Simulation summary

[MACE-MPA-0 (machine-learned potential)] Ca2MgRh3 in P63/mmc, (10-10) surface, 4.7 Å film: surface energy per unit area = 1.02 J/m^2